Simulation summary

Calculations on Hf2Ta2O9 (Ima2) with HSE06 yield a theoretical band-gap energy of 4.23 eV.
Calculations on Ge3 O8 Zn2 (C2/c) with r²SCAN yield a theoretical band-gap energy of 2.72 eV.
Calculations on CaHgMo2O8 (P2/c) with HSE06 yield a theoretical band-gap energy of 3.18 eV.
Calculations on Li2SrBr4 (Imma) with r²SCAN yield a theoretical band-gap energy of 5.17 eV.
With r²SCAN, we obtain for MoTcGe2Si2 (P21/c) a theoretical band-gap energy of 0.00 eV.
With r²SCAN, we obtain for B6 N4 O3 (P-62m) a theoretical band-gap energy of 5.22 eV.
Calculations on Cd4 S7 Se1 Zn4 (P1) with HSE06 yield a theoretical band-gap energy of 2.59 eV.
Calculations on Al1 Cu1 Mg3 S5 (R3m) with r²SCAN yield a theoretical band-gap energy of 0.47 eV.
With r²SCAN, we obtain for Ir3 Nb1 (P6<sub>3</sub>/mmc) a theoretical band-gap energy of 0.00 eV.
With r2SCAN+rVV10, we obtain for Na1 Se4 Tm1 Zr1 (P2/c) (remark: 4f levels left out) a theoretical band-gap energy of 1.33 eV.
Calculations on GaAlTe2 (Cm) with HSE06 yield a theoretical band-gap energy of 2.02 eV.
With HSE06, we obtain for Al1 Ca1 O4 Rh1 (Pnma) a theoretical band-gap energy of 3.37 eV.